crystal  symmetry  method  result
AlZn2AcSi  Imm2, orthorhombic  DFT-r2SCAN  density of states at the Fermi level with spin-orbit coupling 0.24 per eV per atom
Na2CdSiS4  I-4  DFT-r2SCAN  S quadrupolar coupling constant CQ (absolute value) 18.3 MHz; highest ν_NQR(S) 9.62 MHz
junitoite (CaZn2Si2O7·H2O)  -  DFT-r2SCAN  Zn quadrupolar coupling constant CQ (absolute value) 9.18 MHz; highest ν_NQR(Zn) 2.53 MHz; Vzz at the H nucleus 3.53 ×10²¹ V/m²; ηQ(H) 0.14; H quadrupolar coupling constant CQ (absolute value) 0.244 MHz; highest ν_NQR(H) 0.192 MHz
AlAuAgMn  F-43m, cubic  DFT-r2SCAN  ε″ (interband, 0.5 eV) 26; ε″ (interband, 0.75 eV) 13; ε″ (interband, 1 eV) 11; ε″ (interband, 1.25 eV) 16; ε″ (interband, 1.5 eV) 20; ε″ (interband, 2 eV) 5.8
Yb2SI2  R-3m, rhombohedral  r2SCAN+SOC  SOC-corrected r2SCAN band gap 0.00 eV
Bi2AlBa  Cmcm, orthorhombic  r2SCAN+rVV10  average Ba Bader charge 1.31 e; average Al Bader charge 0.95 e; average Bi Bader charge -1.13 e
TlCs2Cl5  Pnma, orthorhombic  r2SCAN+SOC  spin splitting ΔEVB 0.00 meV; VB spin-splitting coefficient α 0.00 eV Å; CB spin splitting 0.00 meV; conduction band spin splitting parameter αc 0.00 eV Å
La5PtTe4  I4/mmm  r2SCAN+rVV10  interband ε2 averaged over 800–2500 nm 18
Bi5Ca8Te  I-4, tetragonal  r2SCAN+rVV10  ħω_p 1.62 eV; vF,rms 2.65 ×10⁵ m/s; ρ0λ product 54.3 ×10⁻¹⁶ Ω m²
C18H17Cl2NO5  P1, triclinic  r2SCAN+rVV10  slope of Eg versus pressure -218 meV/GPa; calculated band gap volume deformation potential 2.49 eV; calculated volume deformation potential of the minimum direct band gap 2.49 eV; bulk modulus of elasticity 11.4 GPa
Y2RhSn2  C2/m  DFT-r2SCAN  Y 4d PDOS at EF (states/eV/Y atom) 0.60; Rh 4d PDOS at EF (states/eV/Rh atom) 0.40; Sn 5s PDOS at EF (states/eV/Sn atom) 0.019; Sn 5p PDOS at EF (states/eV/Sn atom) 0.27
C8H14O2N2  P-1, triclinic  r2SCAN+rVV10  N quadrupolar coupling constant CQ (absolute value) 3.36 MHz; highest ν_NQR(N) 2.85 MHz
C9H8ClN9O6  P-1  r2SCAN+rVV10  average C Bader charge 0.50 e; average H Bader charge 0.34 e; average O Bader charge -0.47 e; average N Bader charge -0.41 e; average Cl Bader charge -0.76 e
Mg23La6Te  Fm-3m, cubic  DFT-r2SCAN  formation energy -0.25 eV/atom
C8H20AgBiI5N  P-1  r2SCAN+rVV10  Vzz at the N nucleus 0.126 ×10²¹ V/m²; ηQ(N) 0.89; N quadrupolar coupling constant CQ (absolute value) 0.063 MHz; highest ν_NQR(N) 0.061 MHz
AlCu2Ni6  P42/mnm, tetragonal  DFT-r2SCAN  Al quadrupolar coupling constant CQ (absolute value) 2.17 MHz; highest ν_NQR(Al) 0.641 MHz
TcY2Ba3O9  P-3m1, trigonal  DFT-HSE06  calculated electronic band gap 1.35 eV
SnTiS3  P21/m, monoclinic  r2SCAN+rVV10  absorption cross section per unit volume of a small sphere in water from 400 to 700 nm 12 μm²/μm³; absorption cross section per unit volume of a small sphere in water from 700 to 1350 nm 4.3 μm²/μm³
MnGeBr4  C2/m  r2SCAN+U+rVV10  Ge quadrupolar coupling constant CQ (absolute value) 3.98 MHz; highest ν_NQR(Ge) 0.659 MHz
InPtTe  Pca21, orthorhombic  DFT-r2SCAN  ħω_p 3.82 eV; vF,rms 4.74 ×10⁵ m/s; ρ0λ product 17.2 ×10⁻¹⁶ Ω m²; ωp,min 2.67 eV; maximum plasma frequency 5.08 eV; product of resistivity and electron mean free path along the most favourable axis 10.4 ×10⁻¹⁶ Ω m²
La5MgRe3O16  P-1  DFT-HSE06  calculated electronic band gap 1.52 eV
CrP  Pnma, orthorhombic  DFT-r2SCAN  d ln μ/d ln V of the magnetic moment μ 1.25; bulk modulus of elasticity 84.8 GPa
FeMn3P2  Pmc21, orthorhombic  DFT-r2SCAN  44 component of the elastic stiffness tensor in Voigt notation 79.9 GPa; 55 component of the elastic stiffness tensor in Voigt notation 115 GPa; 66 component of the elastic stiffness tensor in Voigt notation 87.9 GPa
Pd9TiLa2  P4/mmm, tetragonal  DFT-r2SCAN  La 5d PDOS at EF (states/eV/La atom) 0.31; La 4f PDOS at EF (states/eV/La atom) 0.033; Ti 3d PDOS at EF (states/eV/Ti atom) 0.77; Pd 4d PDOS at EF (states/eV/Pd atom) 0.050